wurtzite ZnO in P63mc, N on O's site next to interstitial Zn, charge +1, C1 symmetry by RPBE at r2SCAN's lattice -> mean distance from N to 3 Zn neighbours (for the defect's N) 1.954 Å
zinc-blende ZnSe, complex of a vacant Zn site and a N dopant on a Se site, charge -2, C3v symmetry by HSE06 at r2SCAN's lattice -> mean distance from N to 3 Zn neighbours (for the defect's N, 64-site cell, one k-point) 1.965 Å